[DFT (r2SCAN)] YSn (space group Cmcm): lowest q = 0 optical phonon frequency ν_opt (minus sign if imaginary) = 72.26 cm-1
[DFT-PBEsol] CoPt8 (space group I4/mmm), at 5 GPa: lowest q = 0 optical phonon frequency ν_opt (minus sign if imaginary) = 96.72 cm-1
[DFT-PBEsol] CsYSe2 (space group R3m), in the unit cell of CsScSe2: lowest q = 0 optical phonon frequency ν_opt (minus sign if imaginary) = 70.43 cm-1
[DFT-PBEsol] RbAgHfF6 (space group P312): lowest q = 0 optical phonon frequency ν_opt (minus sign if imaginary) = 26.59 cm-1, average electronic part of the relative permittivity = 2.109, orientationally averaged refractive index in the long-wavelength limit = 1.452, birefringence Δn (ne − no) = -0.074
[DFT-PBEsol] NaLi2AgI4 (space group I-42m): lowest q = 0 optical phonon frequency ν_opt (minus sign if imaginary) = 33.11 cm-1, average electronic part of the relative permittivity = 3.511, orientationally averaged refractive index in the long-wavelength limit = 1.874, birefringence Δn (ne − no) = 0.029
[hybrid DFT (HSE06)] pyrochlore-type indium disilicate: lowest q = 0 optical phonon frequency ν_opt (minus sign if imaginary) = 41.15 cm-1
[MACE-MPA-0 (machine-learned potential)] BaSrMgAs2 (space group Cmc21): lowest q = 0 optical phonon frequency ν_opt (minus sign if imaginary) = 61.34 cm-1
[HSE06+D3(BJ)] 1T-NbTe2 (space group P-3m1), -1% uniaxial strain along [1-100]: lowest q = 0 optical phonon frequency ν_opt (minus sign if imaginary) = 122.1 cm-1
[PET-OMat-S (machine-learned potential)] MnRuAl (space group P4/nmm), in the unit cell of MnFeAl: lowest q = 0 optical phonon frequency ν_opt (minus sign if imaginary) = 162.9 cm-1
[HSE06+D3] WMoSe4 (space group Cm), at 2 GPa: lowest q = 0 optical phonon frequency ν_opt (minus sign if imaginary) = 108.1 cm-1
[DFT-PBEsol] Sc2TiGeN (space group P4/mmm): lowest q = 0 optical phonon frequency ν_opt (minus sign if imaginary) = 111.3 cm-1
[DFT (r2SCAN)] SrIrO6I (space group P312): lowest q = 0 optical phonon frequency ν_opt (minus sign if imaginary) = 126.8 cm-1